Nb2MoN3 (P-6m2), neutral Nb vacancy, 24-atom cell by LDA (remark: doubtful) -> density of states within about 0.4 eV of the Fermi level 0.355 states/eV per atom
AlC3Ta4 MAX phase, Hg atom occupying an Al lattice site (Hg_Al), x_Hg = 25% by PBEsol -> density of states within about 0.4 eV of the Fermi level 0.284 states/eV per atom
BaCaSi4 (P2/m) by PBE -> density of states within about 0.4 eV of the Fermi level 0.229 states/eV per atom
C3Ge2Si4Sn (P3m1), neutral Si antisite on the Ge site (Si_Ge) (3-fold site), 30 atoms/cell by LDA -> density of states within about 0.4 eV of the Fermi level 0.136 states/eV per atom
tantalum monocarbide (P63mc), N atom occupying a C lattice site (N_C) (site 1 of 2), site fraction 1/16 by r2SCAN -> density of states within about 0.4 eV of the Fermi level 0.357 states/eV per atom
PtSSe3Sn (P3m1) by PBE+D3(BJ) (remark: doubtful: it relaxed to a cell whose proportions differ from the given one's by over 8%) -> density of states within about 0.4 eV of the Fermi level 0.191 states/eV per atom
fcc potassium metal by PBEsol -> density of states within about 0.4 eV of the Fermi level 0.795 states/eV per atom, Drude plasma energy (mean over directions) 4.228 eV, resistivity times mean free path, ρλ (mean over directions) 21.81 10⁻¹⁶ Ω m² [lab value: K (Im-3m): plasma energy 3.84 eV (300 K, extrapolated from infrared, Drude fit from infrared)]
CSi7 (Cm), neutral C antisite on the Si site (C_Si) (site 6 of 7), 32 atoms/cell by PBE -> density of states within about 0.4 eV of the Fermi level 0.174 states/eV per atom
AsGa2InLi2 (P3m1) by revPBE -> density of states within about 0.4 eV of the Fermi level 0.255 states/eV per atom
CIY, sheet by PBE -> density of states within about 0.4 eV of the Fermi level 0.245 states/eV per atom
Si2TaZr (R-3m), neutral Si-site vacancy (V_Si), 28 atoms/cell by PBE -> density of states within about 0.4 eV of the Fermi level 0.444 states/eV per atom
C2NNb3Ta3 (P3) by PBEsol -> density of states within about 0.4 eV of the Fermi level 0.361 states/eV per atom, energy of mixing from TaNbN and TaNbC in the P31m structure -14.18 meV/atom